DFT results

## CdCO<sub>3</sub>·H<sub>2</sub>O (C2/c)
r2SCAN+rVV10 results
total magnetic moment per atom: 0.00 μB/atom

## TlHgF<sub>3</sub> (Pnma)
DFT-HSE06 results
total magnetic moment per atom: 0.00 μB/atom

## Ge (C2/m)
r2SCAN+rVV10 results
calculated density: 5.25 g cm⁻³
formation energy with respect to competing phases: 48 meV/atom
cohesive energy E<sub>c</sub>: 4.01 eV/atom
density of states at the Fermi level: 0.04 per eV per atom
experiment: Ge (Fd-3m): cohesive energy = 3.87 eV per atom (bulk 3D crystal); Ge (diamond, Fd-3m): density = 5.32 g/cm³ (298 K)

## Na<sub>2</sub>Hg<sub>2</sub>CdS<sub>4</sub> (Pbcn)
r2SCAN+rVV10 results
total magnetic moment per atom: 0.00 μB/atom

## AgVMoTeO<sub>8</sub> (P-1)
DFT-r2SCAN results
total magnetic moment per atom: 0.00 μB/atom

## Na<sub>2</sub>FeAlO<sub>4</sub> (Pc)
r2SCAN+U results
maximum local moment m<sub>max</sub>: 3.80 Bohr magnetons
volume magnetization μ<sub>0M</sub>: 0.00 T
energy by which FM order is favored over the best competing order: -1 meV per magnetic atom

## WAl<sub>3</sub> (C2/m), (100) surface
DFT-r2SCAN results
workfunction: 4.40 eV

## tetragonal TaO(PO<sub>4</sub>), point defect F<sub>O</sub>
the study of a defect in HSE06 (with r2SCAN's lattice and size correction) results
E<sub>C</sub> − E<sub>D</sub> of the dopant (HSE06): 1.10 eV
distance of the deepest charge transition level from the closer band edge, calculated with HSE06: 1.10 eV